First-principles data

When Li5HF4 (R-3m) is calculated with r2SCAN meta-GGA, the calculated lowest direct bandgap is 6.48 eV. We ran r2SCAN+rVV10 on HgNO2 (P21/c) and found that its calculated lowest direct bandgap is 2.28 eV and its calculated electronic band gap Eg with SOC included is 2.22 eV. When C11H9Br3Cu2N2O2 (P-1, No. 2) is calculated with HSE06 hybrid DFT, the calculated lowest direct bandgap is 2.99 eV. When Na2BiGaBr6 (R3) is calculated with r2SCAN+rVV10, the calculated lowest direct bandgap is 2.43 eV and the calculated electronic band gap Eg with SOC included is 1.39 eV. When Sr2AlPaO6 (P21/c, No. 14) is calculated with HSE06 hybrid DFT, the calculated lowest direct bandgap is 5.39 eV, the calculated electronic band gap Eg with SOC included is 5.15 eV and the calculated smallest direct gap including spin–orbit coupling (SOC) is 5.15 eV. When Tl2SrTa2O7 (C2/m) is calculated with r2SCAN+rVV10, the calculated lowest direct bandgap is 2.76 eV and the calculated electronic band gap Eg with SOC included is 2.09 eV. When C6H10N2Na2O10S2Zn (P21/c, No. 14) is calculated with r2SCAN+rVV10, the calculated lowest direct bandgap is 4.78 eV. We ran HSE06 hybrid DFT on RaMnOsO6 (C2, No. 5) and found that its calculated lowest direct bandgap is 1.58 eV. We ran HSE06 hybrid DFT on BaSrCaWO6 (Cm) and found that its calculated lowest direct bandgap is 4.50 eV, its calculated electronic band gap Eg with SOC included is 4.48 eV and its calculated smallest direct gap including spin–orbit coupling (SOC) is 4.48 eV. We ran GW (G0W0@r2SCAN) on K5CuSb2 (R-3m, No. 166) and found that its calculated lowest direct bandgap is 2.00 eV, its quasi-particle pole strength at the valence band top is 0.73, its quasiparticle weight at the conduction band minimum is 0.78, its calculated electronic band gap Eg with SOC included is 1.71 eV and its calculated smallest direct gap including spin–orbit coupling (SOC) is 1.87 eV. When Pb3ZrTi2O9 (Pmm2, No. 25) is calculated with HSE06 hybrid DFT, the calculated lowest direct bandgap is 3.62 eV, the calculated electronic band gap Eg with SOC included is 3.24 eV and the calculated smallest direct gap including spin–orbit coupling (SOC) is 3.59 eV. We ran HSE06 hybrid DFT on SrMgI4 (P2/m, No. 10) and found that its calculated lowest direct bandgap is 3.97 eV, its calculated electronic band gap Eg with SOC included is 3.66 eV and its calculated smallest direct gap including spin–orbit coupling (SOC) is 3.66 eV. When BaAlUO5 (C2/c) is calculated with HSE06 hybrid DFT, the calculated lowest direct bandgap is 3.97 eV. When B-type Pm2O3 is calculated with HSE06 hybrid DFT (remark: 4f levels left out), the calculated lowest direct bandgap is 5.32 eV. When TlGaTeO6 (P-31c, No. 163) is calculated with HSE06 hybrid DFT, the calculated lowest direct bandgap is 2.17 eV, the calculated electronic band gap Eg with SOC included is 2.13 eV and the calculated smallest direct gap including spin–orbit coupling (SOC) is 2.17 eV. We ran HSE06 hybrid DFT on C20H40CuN6O8 (P-1) and found that its calculated lowest direct bandgap is 4.28 eV.